an O vacancy with added H near the interface of amorphous HfO2 on monolayer WS2, 1.1 Å into the amorphous HfO2 from interface 1 / HSE06+D3(BJ) (remark: one site in one model; the passivant doesn't stay bonded at the defect; this method missed its lab check) / isotropic part of the 177Hf hyperfine tensor at the atom with the largest spin, charge state +2: 279.5 MHz
an O vacancy with added H near the interface of orthorhombic HfO2(100) on amorphous SiO2, 0.7 Å into the orthorhombic HfO2 from interface 1 / HSE06 hybrid DFT (remark: one site in one model; the passivant doesn't stay bonded at the defect; its depth differs with its charge; this method missed its lab check) / isotropic part of the 177Hf hyperfine tensor at the atom with the largest spin, charge state +2: 282.0 MHz